DFT (r2SCAN) run on MgIn2SnO6 (R3), -0.5% uniaxial strain along [1-100] finished: average volume per atom = 11.9 A^3/atom
r2SCAN0 run on tetragonal FeTaO4 (I-4m2, no. 119), -2.4% (001) biaxial strain finished: largest local spin magnetic moment μ_spin = 4.243 μB; vs measured: unstrained FeTaO4 (P42/mnm): ordered moment = 2.96 μB (for Fe, 77 K)